{"formula": "surface-hydroxylated m-HfO2(-111) (2.3 OH_t and 2.3 OH_br per nm²)", "case": "C atom (in C13H17HfO; bonded to 3 C and Hf; one of 2 alike) of the adsorbed product of the step O-H* + Hf(MeCp)2Me(OMe) → O-Hf(MeCp)2(OMe)* + CH4, adsorption density 0.76 nm⁻²", "xc": "PBEsol ΔSCF on r²SCAN+rVV10 geometries", "remark": "not checked against measurements; the product may have lower forms", "core-level C 1s binding-energy shift (relative to C bonded to 3 C and Hf in gaseous Hf(MeCp)2Me(OMe)) [eV]": -0.11}
{"formula": "hydroxylated α-Al2O3(0001), with 15.3 bridging OH per nm²", "case": "C atom (in C2H5Al; bonded to 2 H, C and Al) of the adsorbed product of the step O-H* + O-AlEt2* → (O)2AlEt* + C2H6 (earlier: AlEt3 monomer binds at O-H and loses Et as C2H6), coverage 0.73 per nm²", "xc": "r²SCAN ΔSCF on r²SCAN+rVV10 geometries", "remark": "not checked against measurements; the product may have lower forms", "C 1s chemical shift referenced to C attached to 2 H, C and Al in triethylaluminum (TEA) vapor [eV]": -1.25, "initial-state part of the C 1s shift (relative to C bonded to 2 H, C and Al in gaseous AlEt3) [eV]": -0.65, "final-state (screening) part of the C 1s shift (relative to C bonded to 2 H, C and Al in gaseous AlEt3) [eV]": -0.60}
{"formula": "bare Ru(0001)", "case": "C atom (in C5H5Co; bonded to H, 2 C and Co; one of 5 alike) of the adsorbed product of the step Co(C5H5)(CO)* → Co(C5H5)* + CO* (earlier: CoCp(CO)2 dissociates at its bond to CO), coverage 0.99 per nm²", "xc": "PBEsol ΔSCF on r²SCAN+rVV10 geometries", "remark": "not checked against measurements; not fully relaxed in its magnetic state; may be in another magnetic state; the product may have lower forms", "core-level C 1s binding-energy shift (relative to C bonded to H, 2 C and Co in gaseous CoCp(CO)2, after adding the adsorbate-free surface's work function) [eV]": -1.58}
{"formula": "amorphous SiO2 with 4.1 OH per nm²", "case": "C atom (in a molecule with no bond to the surface; bonded to H, 2 C and Ru; C-C 1.42 Å, C-Ru 2.22 Å; one of 6 alike) of intact adsorbed (benzene)(1,3-cyclohexadiene)ruthenium, coverage 0.69 per nm²", "xc": "r²SCAN ΔSCF on r²SCAN+rVV10 geometries", "remark": "not checked against measurements; one small patch, and a learned potential made the glass; the surface is metastable, as it has a lower form", "core-level C 1s binding-energy shift (relative to C bonded to H, 2 C and Ru in gaseous Ru(C6H6)(chd), 1.42, 1.42 and 2.21 Å from its heavy neighbours) [eV]": -0.08, "initial-state part of the C 1s shift (relative to C bonded to H, 2 C and Ru in gaseous Ru(C6H6)(chd), 1.42, 1.42 and 2.21 Å from its heavy neighbours) [eV]": 0.66, "final-state (screening) part of the C 1s shift (relative to C bonded to H, 2 C and Ru in gaseous Ru(C6H6)(chd), 1.42, 1.42 and 2.21 Å from its heavy neighbours) [eV]": -0.74}